Calculated properties

Within DFT (LDA), Pd8SbP2 (space group C2/m) ((100) biaxial strain, ε = -0.75%) is found to have an average DOS within approximately ±0.4 eV of the Fermi level of 0.388 states/eV per atom. Within DFT-r2SCAN, sodium lanthanum zirconium oxide (NaLaZr2O6) (space group C2/c) is found to have a formation energy per atom of -3.4 eV atom⁻¹. Within DFT-PBEsol, the Fe-Co-Ga compound FeCo5Ga4 (space group P4/mmm) (under biaxial strain of +1.6% in the (100) plane, other dimensions fixed) is found to have a magnetization M of 0.6 Bohr magnetons per atom. lithium titanium lead oxide (LiTiPb2O6) (space group R3) (+1.5% strain applied along the [1-100] axis) was studied in BLYP, where its average DOS within approximately ±0.2 eV of the Fermi level equals 0.295 states/eV per atom. beta-trilithium tantalate (at a pressure of 10 GPa) was studied in DFT-PBEsol (remark: doubtful), where its mh* (harmonic average over directions) equals 1.679 m_0. magnesium molybdenum tungsten nitride (Mg4Mo3WN8) (space group Imm2) ((001) biaxial strain, ε = -1%) was studied in DFT-r2SCAN, where its mh* (harmonic average over directions) equals 0.392 m_0, its E(ε) − E(0) equals 3.944 meV per atom and its direction-averaged in-plane stress σip (positive for tension) equals -6.328 GPa. Within DFT-PBEsol, MnFe3Si4 (space group R3) is found to have a magnetization M of 0.1 Bohr magnetons per atom. Within DFT-HSE06, Cd2ZnC10N4O8H14Cl4 (space group P-1) is found to have a volume per atom of 13 Å3/atom.